Formula & Space group & Case & Method & Remark & Substitution energy [eV] \\
\hline
Ti2IrGe2 & C2/m & Sb_Ge (4-fold site), 1 out of 12 & HSE06 & - & 1.1 \\
cubic double perovskite Sr2AlTaO6 & - & Gd_Ta, 1 out of 4 & PBEsol & - & 5.3 \\
hexagonal Mn3Ge & P6_3/mmc & Na_Mn, 1 out of 18 & MACE-MPA-0 (machine-learned potential) & - & 2.3 \\
Pd4In3 & R-3 & Sn_In, 1 out of 12 & LDA & doubtful: it includes the strain energy of another functional's geometry & 0.0 \\
CuB2C8N8 & - & P substituting for N (site 1 of 3) in a sheet, 1 in 8 & r2SCAN & - & 1.2 \\
Mg5Zn & R32 & Ga_Zn, 1 out of 8 & PET-OMAD-S (machine-learned potential) & - & -0.2 \\
RuAl2 & Fddd & Pb substituting for Al, 1 in 32 & SevenNet-l3i5+D3(BJ) (machine-learned potential) & - & 3.0 \\
InVO4-I & - & Ti_In (site 2 of 2), 1 out of 4 & r2SCAN & - & -3.3 \\
MgAl2O4 & I41/amd & Pd substituting for Mg, 1 in 4 & LAK & doubtful: it includes the strain energy of another functional's geometry & 7.3 \\
Ga8PAs7 & P2 & In_Ga (site 3 of 4), 1 out of 16 & PBEsol & - & 0.4 \\
zincblende MgSe & - & Nb_Mg, 1 out of 27 & PBEsol & - & 4.0 \\
BaNi2Cu3 & Cmcm & Pd_Ni, 1 out of 8 & vdW-DF-cx & doubtful: it includes the strain energy of another functional's geometry & -0.5 \\
B4 ZnO & - & Se_O, 1 out of 24 & PBEsol & - & 2.7 \\
Bi2O2Te & I4/mmm & Y substituting for Bi, 1 in 10 & MACE-MPA-0 (machine-learned potential) & - & -4.9 \\
Mg14InSn & P4/mmm & Ga_Mg (site 2 of 5), 1 out of 28 & PET-OMat-S (machine-learned potential) & - & -0.2 \\
chalcopyrite CuGaSe2 & I-42d & Tl_Ga, 1 out of 8 & r2SCAN+D3(BJ)-ATM & - & 1.3 \\
HfCu8In3 & Cm & Zn_In (next to 12 Cu, 3 Hf and 1 In), 1 out of 9 & r2SCAN+SOC & doubtful: it includes the strain energy of another functional's geometry & 0.0 \\
TaWS4 & R3m & Bi substituting for S (site 4 of 4), 1 in 16 & HSE06+D3(BJ) & doubtful: it includes the strain energy of another functional's geometry & 2.4 \\
Pd2ZnIn & P4/mmm & Si substituting for In, 1 in 8 & PBEsol & - & 0.3 \\
Ba2N2At & P-1 & La substituting for Ba, 1 in 12 & PBEsol & - & -0.6 \\
CsCaCO3F & P-62m & Ge_C (site 2 of 2), 1 out of 6 & PET-OMat-S (machine-learned potential) & - & 1.8 \\
rhombohedral BiFeO3 & R3c & Cr substituting for Bi, 1 in 8 & PBEsol & - & -0.3 \\
2H-NbSe2 & P6_3/mmc & Hf_Nb, 1 out of 8 & HSE06+D3(BJ) & doubtful: it includes the strain energy of another functional's geometry & -1.0 \\
NaAg2BiBr6 & R3 & Ca_Na, 1 out of 4 & WC & doubtful: it includes the strain energy of another functional's geometry & -0.6 \\